{"formula": "NbS2I2", "sg": "C2/m, monoclinic", "xc": "r2SCAN+rVV10", "niobium 4d occupation number per atom": 4.1, "sulfur 3p occupation number per atom": 4.1, "iodine 5p occupation number per atom": 5.2, "occupied I 5p band center relative to the valence band maximum [eV]": -2.22}
{"formula": "Tl4SnTe3", "sg": "I4/mcm", "xc": "r2SCAN+rVV10", "tellurium 5s occupation number per atom": 1.8, "occupied Te 5s band center relative to the valence band maximum [eV]": -10.88, "tellurium 5p occupation number per atom": 4.3, "occupied Te 5p band center relative to the valence band maximum [eV]": -2.25}
{"formula": "K2LaPaSe4", "sg": "P2/m, monoclinic", "xc": "r2SCAN+rVV10", "potassium 3p occupation number per atom": 6.0, "K 3p-band center vs. EF (occupied states) [eV]": -15.36, "lanthanum 5d occupation number per atom": 1.8, "lanthanum 4f occupation number per atom": 0.2, "La 4f-band center vs. EF (occupied states) [eV]": -3.14, "protactinium 6d occupation number per atom": 2.3}
{"formula": "C13H11CuN3O6", "sg": "P-1, triclinic", "xc": "r2SCAN+rVV10", "copper 3d occupation number per atom": 9.2, "occupied Cu 3d band center relative to the valence band maximum [eV]": -2.09, "carbon 2p occupation number per atom": 2.5, "occupied C 2p band center relative to the valence band maximum [eV]": -5.37, "oxygen 2p occupation number per atom": 4.7, "occupied O 2p band center relative to the valence band maximum [eV]": -3.84}
{"formula": "C26H22CuN8O12", "sg": "P-1, triclinic", "xc": "r2SCAN+rVV10", "copper 3d occupation number per atom": 9.3, "occupied Cu 3d band center relative to the valence band maximum [eV]": -2.13, "carbon 2p occupation number per atom": 2.5, "occupied C 2p band center relative to the valence band maximum [eV]": -5.90, "oxygen 2p occupation number per atom": 4.7, "occupied O 2p band center relative to the valence band maximum [eV]": -4.71}
{"formula": "C9H14BrCl3", "sg": "P-1", "xc": "r2SCAN+rVV10", "carbon 2p occupation number per atom": 3.1, "hydrogen 1s occupation number per atom": 0.7, "occupied H 1s band center relative to the valence band maximum [eV]": -4.16, "bromine 4p occupation number per atom": 5.2, "occupied Br 4p band center relative to the valence band maximum [eV]": -0.70, "chlorine 3p occupation number per atom": 5.1}
{"formula": "α-neptunium", "xc": "DFT-r2SCAN", "neptunium 6d occupation number per atom": 2.4, "Np 6d-band center vs. EF (occupied states) [eV]": -2.53, "neptunium 5f occupation number per atom": 4.3, "Np 5f-band center vs. EF (occupied states) [eV]": -1.21}
{"formula": "HgZr2I4", "sg": "C2/m", "xc": "r2SCAN+rVV10", "mercury 5d occupation number per atom": 10, "occupied Hg 5d band center relative to the valence band maximum [eV]": -6.07, "zirconium 4d occupation number per atom": 3.2, "occupied Zr 4d band center relative to the valence band maximum [eV]": -2.15, "iodine 5p occupation number per atom": 5.2, "occupied I 5p band center relative to the valence band maximum [eV]": -4.10}
{"formula": "CsPO2F2 (caesium difluorophosphate)", "sg": "Pnma, orthorhombic", "xc": "DFT-r2SCAN", "cesium 5p occupation number per atom": 6.0, "occupied Cs 5p band center relative to the valence band maximum [eV]": -5.15, "phosphorus 3p occupation number per atom": 1.1, "occupied P 3p band center relative to the valence band maximum [eV]": -4.44, "oxygen 2p occupation number per atom": 5.0, "occupied O 2p band center relative to the valence band maximum [eV]": -1.50}
{"formula": "CoAuSe4", "sg": "P2/m, monoclinic", "xc": "DFT-r2SCAN", "cobalt 3d occupation number per atom": 7.7, "Co 3d-band center vs. EF (occupied states) [eV]": -2.18, "gold 5d occupation number per atom": 9.3, "Au 5d-band center vs. EF (occupied states) [eV]": -5.11, "selenium 4p occupation number per atom": 4.3, "Se 4p-band center vs. EF (occupied states) [eV]": -3.82}
{"formula": "Rh2HfGa", "sg": "P4/mmm", "xc": "DFT-r2SCAN", "rhodium 4d occupation number per atom": 8.3, "Rh 4d-band center vs. EF (occupied states) [eV]": -3.52, "hafnium 5d occupation number per atom": 2.8, "Hf 5d-band center vs. EF (occupied states) [eV]": -3.99, "gallium 4s occupation number per atom": 1.1, "Ga 4s-band center vs. EF (occupied states) [eV]": -7.90}
{"formula": "AgF3 (silver(III) fluoride)", "sg": "Pnma, orthorhombic", "xc": "DFT-r2SCAN", "silver 4d occupation number per atom": 8.8, "occupied Ag 4d band center relative to the valence band maximum [eV]": -3.59, "fluorine 2p occupation number per atom": 5.6, "occupied F 2p band center relative to the valence band maximum [eV]": -2.70}
{"formula": "ThRh2", "sg": "P63/mmc", "xc": "DFT-r2SCAN", "thorium 6d occupation number per atom": 2.6, "Th 6d-band center vs. EF (occupied states) [eV]": -3.30, "thorium 5f occupation number per atom": 0.7, "Th 5f-band center vs. EF (occupied states) [eV]": -2.52, "rhodium 4d occupation number per atom": 8.3, "Rh 4d-band center vs. EF (occupied states) [eV]": -2.63}
{"formula": "C16H12CoN6S2", "sg": "C2/c", "xc": "r2SCAN+rVV10", "hydrogen 1s occupation number per atom": 0.6, "occupied H 1s band center relative to the valence band maximum [eV]": -6.79, "sulfur 3p occupation number per atom": 4.3, "occupied S 3p band center relative to the valence band maximum [eV]": -2.31}
{"formula": "Ba2CeFeO6", "sg": "Fm-3m, cubic", "xc": "r2SCAN+U", "barium 5p occupation number per atom": 5.9, "Ba 5p-band center vs. EF (occupied states) [eV]": -11.41, "cerium 5d occupation number per atom": 1.7, "Ce 5d-band center vs. EF (occupied states) [eV]": -3.33, "cerium 4f occupation number per atom": 0.9, "Ce 4f-band center vs. EF (occupied states) [eV]": -2.06}
{"formula": "Ra2MnSi2O7", "sg": "P-421m", "xc": "r2SCAN+U", "manganese 3d occupation number per atom": 5.2, "occupied Mn 3d band center relative to the valence band maximum [eV]": -2.15, "silicon 3p occupation number per atom": 0.9, "occupied Si 3p band center relative to the valence band maximum [eV]": -4.80, "oxygen 2p occupation number per atom": 5.3, "occupied O 2p band center relative to the valence band maximum [eV]": -3.23}